Calculated properties

According to hybrid DFT (HSE06), Cl occupying the oxygen site in underdense a-InGaZnO4 (ρ = 4.75 g cm⁻³) (oxygen site, original nearest neighbors: Ga 1.80 Å, Zn 1.91 Å, Zn 2.10 Å) (remark: a learned potential made the glass; not checked against measurements; one site in one model) has an energy change on filling the oxygen vacancy from ½Cl2 (charge 0 before and +1 after, Fermi level at the conduction band edge, negative if favourable) of -2.02 eV and an energy change on filling the oxygen vacancy from ½Cl2 (charge +2 before and +1 after, Fermi level at the conduction band edge, negative if favourable) of -4.08 eV.
At the transition-state theory with Eckart tunneling on PW6B95-D3(BJ)//ωB97X-D3(BJ) level, the silyl-transfer reaction TaI5 + SiH2Cl2 → Ta(SiHCl2)I4 + HI in the gas phase (remark: not checked against measurements) shows a log10 k at 100 °C (high-pressure limit, k in cm³ molecule⁻¹ s⁻¹) of -28.1, a log10 k at 200 °C (high-pressure limit, k in cm³ molecule⁻¹ s⁻¹) of -25.5, a log10 k at 300 °C (high-pressure limit, k in cm³ molecule⁻¹ s⁻¹) of -23.7 and a log10 k at 400 °C (high-pressure limit, k in cm³ molecule⁻¹ s⁻¹) of -22.5.